DFT results

TiRuP in Pnma was studied in DFT-r2SCAN, where its electrons per atom (filled shells, Ti 3d) equals 2.9, its band centre from the Fermi level (filled shells, Ti 3d) equals -2.27 eV, its electrons per atom (filled shells, Ru 4d) equals 7.3, its band centre from the Fermi level (filled shells, Ru 4d) equals -3.12 eV, its electrons per atom (filled shells, P 3p) equals 3.6 and its band centre from the Fermi level (filled shells, P 3p) equals -5.24 eV.
Rb<sub>3</sub>Au<sub>3</sub>Sb<sub>2</sub> in R-3m was studied in r2SCAN+rVV10, where its electrons per atom (filled shells, Rb 4p) equals 6.0, its band centre from the valence band top (filled shells, Rb 4p) equals -11.80 eV, its electrons per atom (filled shells, Au 5d) equals 9.8, its band centre from the valence band top (filled shells, Au 5d) equals -3.51 eV, its electrons per atom (filled shells, Sb 5s) equals 1.7 and its band centre from the valence band top (filled shells, Sb 5s) equals -8.56 eV.
Within DFT-r2SCAN, Mg<sub>6</sub>Ga<sub>2</sub>N in Fm-3m is found to have an electrons per atom (filled shells, Ga 4s) of 1.7, a band centre from the Fermi level (filled shells, Ga 4s) of -6.22 eV, an electrons per atom (filled shells, Ga 4p) of 3.4, a band centre from the Fermi level (filled shells, Ga 4p) of -2.30 eV, an electrons per atom (filled shells, N 2p) of 5.0 and a band centre from the Fermi level (filled shells, N 2p) of -4.03 eV.
Within DFT-r2SCAN, Ti2Co5ZnB2 (titanium cobalt zinc boride) in P4/mbm is found to have an electrons per atom (filled shells, B 2p) of 2.8 and a band centre from the Fermi level (filled shells, B 2p) of -4.66 eV.
Fe<sub>2</sub>(HPO<sub>3</sub>)F<sub>2</sub> in Pnma was studied in r2SCAN+U, where its electrons per atom (filled shells, Fe 3d) equals 6.1, its band centre from the valence band top (filled shells, Fe 3d) equals -3.35 eV, its electrons per atom (filled shells, H 1s) equals 1.0, its band centre from the valence band top (filled shells, H 1s) equals -5.81 eV, its electrons per atom (filled shells, P 3p) equals 1.5 and its band centre from the valence band top (filled shells, P 3p) equals -7.11 eV.
Within DFT-r2SCAN, Cu<sub>5</sub>Te<sub>2</sub>S<sub>2</sub> in C2/m is found to have an electrons per atom (filled shells, S 3p) of 5.0 and a band centre from the Fermi level (filled shells, S 3p) of -4.33 eV.
Within DFT-r2SCAN, Sr<sub>2</sub>Ga<sub>3</sub>Al<sub>4</sub>Ge in P-4m2 is found to have an electrons per atom (filled shells, Ge 4s) of 1.4, a band centre from the Fermi level (filled shells, Ge 4s) of -8.54 eV, an electrons per atom (filled shells, Ge 4p) of 2.9 and a band centre from the Fermi level (filled shells, Ge 4p) of -3.55 eV.
Within DFT-r2SCAN, LiPaPt<sub>6</sub> in P4/mmm is found to have an electrons per atom (filled shells, Pa 6d) of 3.4, a band centre from the Fermi level (filled shells, Pa 6d) of -4.19 eV, an electrons per atom (filled shells, Pa 5f) of 1.7, a band centre from the Fermi level (filled shells, Pa 5f) of -2.76 eV, an electrons per atom (filled shells, Pt 5d) of 8.9 and a band centre from the Fermi level (filled shells, Pt 5d) of -3.30 eV.